TiAl (P4/mmm), F trapped at a vacancy of Al, F next to 4 Ti
functional: r²SCAN
remark: run without spin, though r2SCAN would give the crystal moments
shortest F-Ti distance: 2.14 Å
distance of F from the nearest ideal Al site (a vacated one): 1.26 Å

TiAl3 (I4/mmm), F trapped at a vacancy of Al, the lowest of the inequivalent Al sites, F next to 2 Ti and 2 Al
functional: r²SCAN
shortest F-Ti distance: 2.12 Å
shortest F-Al distance: 2.70 Å
distance of F from the nearest ideal Al site (a vacated one): 0.55 Å